Simulation summary

With r²SCAN + T-matrix and Boltzmann transport, we obtain for I_Ge in diamond-cubic Ge [Fd-3m, No. 227] (charge +1, no free-carrier scattering, 1e20 defects/cm³) (remark: this method missed its lab check on dopants that give free carriers; rough, as its electronic state depends on the k-points; sensitive to a small gap between the defect's levels) a mean phonon-defect scattering rate from the force-constant change alone (0.5 THz) of 0.21 ns⁻¹, a mean phonon-defect scattering rate from the force-constant change alone (1 THz) of 4.3 ns⁻¹, a mean phonon-defect scattering rate from the force-constant change alone (1.5 THz) of 84 ns⁻¹, a mean phonon-defect scattering rate from the force-constant change alone (2 THz) of 140 ns⁻¹, a mean phonon-defect scattering rate from the force-constant change alone (3 THz) of 79 ns⁻¹ and a mean phonon-defect scattering rate from the force-constant change alone (4 THz) of 92 ns⁻¹.
Calculations on La on Be's site in wurtzite BeO [P63mc] (charge +1, no free-carrier scattering, 1e20 defects/cm³) with PBEsol (partly with r²SCAN force constants) + T-matrix and Boltzmann transport (remark: the same calculation in r2SCAN missed its lab check on dopants that give free carriers; the defect's scattering is probably a little low) yield a mean phonon-defect scattering rate from the force-constant change alone (3 THz) of 7.4 ns⁻¹, a mean phonon-defect scattering rate from the force-constant change alone (4 THz) of 41 ns⁻¹, a mean phonon-defect scattering rate from the force-constant change alone (6 THz) of 270 ns⁻¹, a mean phonon-defect scattering rate from the force-constant change alone (8 THz) of 180 ns⁻¹, a mean phonon-defect scattering rate from the force-constant change alone (12 THz) of 150 ns⁻¹ and a mean phonon-defect scattering rate from the force-constant change alone (16 THz) of 150 ns⁻¹.
Calculations on interstitial Pt in 4H-SiC [P63mc] (4H polytype, neutral, 1e20 defects/cm³) with PBEsol (partly with r²SCAN force constants) + T-matrix and Boltzmann transport (remark: the same calculation in r2SCAN missed its lab check; from a small supercell, whose images affect the defect strongly) yield a mean phonon-defect scattering rate from the force-constant change alone (2 THz) of 1.1 ns⁻¹, a mean phonon-defect scattering rate from the force-constant change alone (3 THz) of 9.0 ns⁻¹, a mean phonon-defect scattering rate from the force-constant change alone (4 THz) of 70 ns⁻¹, a mean phonon-defect scattering rate from the force-constant change alone (6 THz) of 150 ns⁻¹, a mean phonon-defect scattering rate from the force-constant change alone (8 THz) of 160 ns⁻¹ and a mean phonon-defect scattering rate from the force-constant change alone (12 THz) of 140 ns⁻¹.
Calculations on Fe_Zn in ZnInGaO4 [R3m, No. 160] (ordered model, charge +2, 4 unpaired electrons, no free-carrier scattering, 1e20 defects/cm³) with HSE06 (partly with r²SCAN force constants) + T-matrix and Boltzmann transport (remark: the same calculation in r2SCAN missed its lab check on dopants that give free carriers; the defect's scattering is probably a little low; leaves out scattering by the defect's spin or reorientation; the real, disordered material conducts heat much less well) yield a mean phonon-defect scattering rate from the force-constant change alone (0.5 THz) of 0.026 ns⁻¹ and a mean phonon-defect scattering rate from the force-constant change alone (1.5 THz) of 3.1 ns⁻¹.